Simulation summary

Experiment gives Nb2O5 (phase not stated) a density of 4.47 g/cm³. We ran DFT-r2SCAN on N-Nb2O5 in C2/m and found that its density is 4.46 g/cm³.

We ran r2SCAN+rVV10 on Sr2CuZn2Sb3 in P63/mmc and found that its density is 5.79 g/cm³.

We ran r2SCAN+rVV10 on monoclinic SrSnSe2 in Cm and found that its density is 5.14 g/cm³.

When cubic Sc4MgFe in F-43m is calculated with DFT-r2SCAN, the density is 3.27 g/cm³.

When Ca2AlVO6 in C2/m is calculated with DFT-r2SCAN, the density is 4.11 g/cm³.

We ran r2SCAN+rVV10 on orthorhombic SbNS2Cl6 in Immm and found that its density is 2.72 g/cm³.

We ran DFT-r2SCAN on Bi6ZrO12 in R-3 and found that its density is 8.78 g/cm³.

We ran DFT-r2SCAN on Ba2AgF6 in Cmce and found that its density is 5.61 g/cm³.

When tetragonal HfIr2Zn in P4/mmm is calculated with DFT-r2SCAN (remark: elastically unstable), the density is 16.9 g/cm³.

We ran DFT-r2SCAN on tetragonal La2Au3GaGe4 in P-4m2 and found that its density is 9.69 g/cm³.

When tetragonal La2Pd3Ga4Si in P-4m2 is calculated with DFT-r2SCAN, the density is 7.69 g/cm³.

We ran DFT-r2SCAN on Zr2Ir3Si4 in Cmce and found that its density is 10.6 g/cm³.